Simulation summary

Q: What does r²SCAN+D3(BJ)-ATM give for Mg3BeH4F4 (C2) (remark: doubtful: it includes the strain energy of another functional's geometry)?
A: The mixing energy relative to BeHF and MgHF in the I212121 structure is -0.753 meV per atom.